First-principles data

formula & space group & method & result \\
\hline
CoSi2 on Si, type B, 1/3 B in plane 1, doped to 3 × 10²⁰ cm⁻³ & - & our DFT code (r2SCAN) & E$_{F}$ depth into the slab bands 0.00 eV; log10 specific contact resistivity, n-type -8.35 Ω cm²; base-10 logarithm of the contact resistivity to p-type material -9.16 Ω cm² \\
tetragonal Dy$_{3}$PbPd$_{2}$Y$_{2}$ & I4cm & DFT (r2SCAN) & mass density 8.69 g cm⁻³; decomposition energy (negative if stable) 31 meV atom⁻¹; DOS(E$_{F}$) 0.87 per eV per atom \\
Si: silicon with 2 As added and 3 Si removed, structure 4e7740 & - & our DFT code (PBEsol) & E − E$_{start}$ -0.41 eV \\
fourfold-coordinated vacancy adjacent to Ge and La in Y$_{2}$O$_{3}$ at Δμ(O) = −3 eV & - & VASP (PBEsol, Makov-Payne) & trap depth of the first electron 2.11 eV; optical depth of the first trapped electron 3.75 eV \\
(311)-oriented AcAuH2 surface & Fm-3m & r2SCAN+rVV10 & surface energy σ 0.74 J m⁻² \\
hexagonal HfZr$_{2}$(10-11) slab & P-6m2 & DFT (r2SCAN) & surface energy σ 1.84 J m⁻² \\
trigonal CuNiSn$_{2}$ & P-3m1 & DFT (r2SCAN) & average volume per atom 17.7 A^3/atom \\
BaCa2N2 & P-3m1 & DFT (r2SCAN) & mass density 4.08 g cm⁻³; decomposition energy (negative if stable) 72 meV atom⁻¹; crystal binding energy relative to isolated atoms 3.92 eV atom⁻¹ \\